First-principles data

Compound	Space group	Method	Softest optical mode frequency at q = 0 (negative if unstable) [cm^-1]
Al3PdCa2	P63/mmc	PET-OMAD-S (machine-learned potential)	103.9
FrNaH2	P4/nmm	PET-MAD-S 1.6 (machine-learned potential)	-86.28
HfTlSe2Cl	P21/m	PET-MAD-S 1.6 (machine-learned potential)	25.67
PtAg5	P-62m	PBEsol	70.44
V7Ru5	Cmmm	PBEsol	138.1
Al4Co3	R3m	SevenNet-l3i5 (machine-learned potential)	58.63
InRbP	C2/m	MACE-MPA-0 (machine-learned potential)	44.56
PdCo6	R-3m	PET-OMat-S (machine-learned potential)	59.76